Computed values

Formula & Symmetry & Case & Functional & Theoretical E_g [eV] & experiment \\
\hline
CsHgBrI2 & P2_1/m & (010) slab, 10.1 Å thick layer & LDA & 2.03 & - \\
SrPd2Ge2 & I4/mmm & (100) slab, 4.4 Å thick layer & r²SCAN & 0.00 & bulk SrPd2Ge2 (ThCr2Si2 type, I4/mmm): band gap = 0 eV (a metal, no gap) \\